- wurtzite AlN (P63mc), Au on Al's site, charge +2, spin 1, about C3v symmetry, nucleus: Al with 4 N at 1.86 to 1.92 Å, 1.92 Å from the atom with the most spin, mean of 3 alike: DD-PBE0 on HSE06 geometries (remark: the isotropic part lacks core polarization) a_iso(²⁷Al) -6.47 MHz, ²⁷Al anisotropic hyperfine constant b (A∥ = a + 2b) 0.23 MHz